First-principles data

BaLaCuTe2Se (space group Cmcm) by r²SCAN+SOC (remark: The undoped crystal's own electrons and holes change the coefficient by 10 μV/K or more up to 10¹⁸ per cm³ at 900 K, and the second set's often at heavier doping and lower temperature too. Those values hang on the gap, and on giving electrons and holes the same relaxation time. r2SCAN usually makes a gap too narrow. HSE06 gives these bands a gap of 1.22 eV) => 600 K conductivity-to-relaxation-time ratio (undoped) 0.00049 ×10¹⁸ per Ω m s, 900 K conductivity-to-relaxation-time ratio (undoped) 0.018 ×10¹⁸ per Ω m s
Ce2CdO2Se2 (space group P42/nmc) by r2SCAN meta-GGA => closest Ce–O contact distance 2.35 angstrom, closest Cd–Se contact distance 2.67 angstrom